[HSE06 ΔSCF on r2SCAN geometries] amorphous In-Ga-Zn oxide (In:Ga:Zn = 4:2:3), In atom (with a share of the trapped electrons; neighbours O at 2.14, 2.22, 2.27 and 2.36 Å; nearest metal In at 2.84 Å; 1.84 Å from the defect) at an O vacancy holding one H (charge -1; as H on metal; the missing O was bonded to 2 In and 1 Ga; nearest metals In at 1.8 Å, In at 1.8 Å, Ga at 2.1 Å, In at 3.1 Å and Ga at 3.2 Å) (remark: not checked against measurements; a learned potential made the glass; it may ionize in a larger cell; metals trap two of the electrons, and in HSE06 such forms are almost never as stable as charge +1; without the cell's charged background, about 0.2 eV higher per unit of positive charge): core-level In 3d binding-energy shift (relative to its element's mean in the defect-free film) = -0.17 eV
[r2SCAN-D4//ωB97X-D3(BJ)] gas-phase dissociative electron attachment e⁻ + Mg(OiPr)2 → Mg(OiPr)⁻ + OiPr (remark: not checked against measurements): thermochemical threshold energy at 0 K = 2.70 eV
[transition-state theory on RPBE with PBEsol's prefactor] Pd monomer on Mo(100) (remark: the same calculation in r2SCAN+rVV10 missed its lab check on barriers; probably depends on the cell's size; the prefactor is assumed, and may be tenfold off): rate per path of exchange with a surface atom (25 °C) = 1.4e-05 s⁻¹, rate per path of exchange with a surface atom (100 °C) = 0.042 s⁻¹, rate per path of exchange with a surface atom (250 °C) = 380 s⁻¹, rate per path of exchange with a surface atom (400 °C) = 59000 s⁻¹
[RPBE] silicon grain-boundary diffusion along the CSL Σ5 (310)[001] symmetric tilt boundary in face-centred cubic rhodium (remark: the same calculation in r2SCAN missed its lab check; may depend on the cell's width): activation energy including any defect formation (along [001]) = 1.45 eV, activation energy including any defect formation (along [1-30]) = 1.73 eV, activation energy in the easiest direction minus the bulk's = -1.17 eV, activation energy in the easiest direction minus the bulk's, plus the segregation energy = -1.84 eV
[DFT-r2SCAN] Cl-doped anatase TiO2 (I41/amd) with 1.56% of the O sites substituted (9.1×10²⁰ cm⁻³), periodic array of neutral dopants, at the undoped r2SCAN lattice, site symmetry m, no spin-orbit coupling (remark: not checked against measurements; another form is close in energy, and other methods may prefer it): number of free electrons per dopant = 1
[r2SCAN+rVV10] single Ta adatom on monolayer MoSe2 (remark: the adatom is metastable, as it's lower once it enters or rearranges the surface): distance to the nearest Se atom (at its lowest site) = 2.49 Å, height above the clean surface's outermost atom (at its lowest site) = 1.55 Å, Bader charge (at its lowest site) = 0.85 e, magnitude of its Hirshfeld spin moment (at its lowest site) = 2.73 μB
[optB88-vdW//rev-vdW-DF2] reaction Ru(EtCp)(dmpd)* → Ru(dmpd)* + (EtCp)* on Ru(0001) precovered with 7.5 NH per nm², 1.59 nm² cell, dmpd: 2,4-dimethylpentadienyl (remark: the same calculation in rev-vdW-DF2 missed its lab check on clean surfaces' barriers; the layer has a lower arrangement that the search missed; DFT didn't follow the whole path; it binds differently on the clean surface; the clean surface's value is doubtful): energy of the transition state less that on the clean surface, both relative to the gas = 1.08 eV
[ωB97M-V//ωB97X-D3(BJ)] gas-phase dissociative ionization e⁻ + Zn(NMe2)2 → Zn(NMe2) + NMe2⁺ (rearranged) + 2 e⁻ (remark: not checked against measurements): thermochemical threshold energy at 0 K = 8.72 eV
[DFT-HSE06] substitutional C_Si near the interface of SiO2 on a Si3N4 substrate, 1.8 Å into the amorphous SiO2 from interface 2, at a site bonded to 1 N + 3 O (remark: one site in one model; its depth differs with its charge; this method missed its lab check): isotropic C-13 hyperfine coupling of the atom with the most spin (charge state -1) = 498.2 MHz
[PW6B95-D3(BJ)//ωB97X-D3(BJ)] gas-phase abstraction Sc(Me-amd)3 + CH3 → Sc(CH3NC(CH2)NCH3)(Me-amd)2 + CH4, Me-amd: N,N'-dimethylacetamidinate (remark: the same calculation in ωB97M-V missed its lab check on activation energies): activation enthalpy at 298 K (from separated reactants, doublet path) = 27.9 kJ/mol
[PBEsol on r2SCAN geometries] V2N [P-31m], Y migration by the vacancy mechanism, on V's site, paired with a vacancy of V (remark: the same calculation in r2SCAN missed its lab check): activation energy of diffusion at a fixed vacancy concentration = 2.22 eV
[DD-PBE0 on HSE06 geometries] HfZrO4 [Pc], C on O's site next to N on O's site, polar orthorhombic phase, Hf and Zr in alternate (001) planes, charge 0, spin 1/2, on the O site with 2 Hf and 2 Zr at a mean 2.19 Å and the O site with 2 Hf and 2 Zr at a mean 2.19 Å, about C1 symmetry, nucleus: Zr with 6 O at 2.01 to 2.77 Å, 1 N at 2.17 Å and 1 C at 2.20 Å, 2.2 Å from the atom with the most spin (remark: the isotropic part is numerically unsure by about 3 MHz; the isotropic part lacks core polarization): isotropic ⁹¹Zr hyperfine coupling a = 8.56 MHz
[ωB97M-V//r2SCAN+rVV10] SiMe3(NMe2) adsorbed on GaAs(100)-(2×2), ending in As dimers with one H each, coverage 0.78 per nm², reacted: SiC5H16N (with H from the surface, unbound) (remark: not checked against measurements; other products may be lower): reactive adsorption energy from the gas (negative if exothermic) = -0.75 eV
[PBEsol on r2SCAN geometries] Mo3Al [Pm-3n], Pt migration by the vacancy mechanism, on Mo's site, paired with a vacancy of Mo (remark: not checked against measurements; an upper bound; activation energies built on it missed their lab check): migration barrier (along [010]) = 3.45 eV, upper bound on the migration barrier (in all three dimensions) = 3.79 eV, top of the highest hop in which the guest moves (above the lowest guest-vacancy pair) = 2.78 eV
[HSE06 on r2SCAN+rVV10 geometries] polar orthorhombic (Pca21) HfO2 with Gd on 6.25% of the cation sites and compensating vacancies on 1.56% of the O sites, (111) film at 0% biaxial strain, one quasi-random Hf30Gd2O63 cell, uniform polarization reversal through the tetragonal structure (remark: the tetragonal structure is distorted; 4f levels left out): calculated band gap (at the transition state) = 5.8 eV
[DFT-r2SCAN] a-In–Ga–Zn–O with cation ratio In:Ga:Zn = 2:1:3, Zn atom (bonded to 5 O; 3.50 Å from the defect) at an O vacancy (charge +2; the missing O was bonded to 1 In, 1 Ga and 2 Zn; nearest metals Zn at 2.2 Å, Ga at 2.3 Å, Zn at 2.4 Å, In at 2.6 Å and Zn at 3.4 Å) (remark: not checked against measurements; a learned potential made the glass; without the cell's charged background, about 0.2 eV higher per unit of positive charge; with the core hole its sign may differ): initial-state Zn 1s binding-energy shift (relative to its element's mean in the defect-free film) = -0.23 eV, initial-state Zn 1s binding-energy shift (relative to the same atom without the defect) = 0.01 eV